MS0 gives CdSnCl6 in R-3 a mean electron effective mass of 0.53 electron masses.
PET-MAD-S 1.6 (machine-learned potential) gives BCa$_{2}$Pd$_{6}$ in Fm$\bar{3}$m, #225 a volume of 16 Å³ per atom.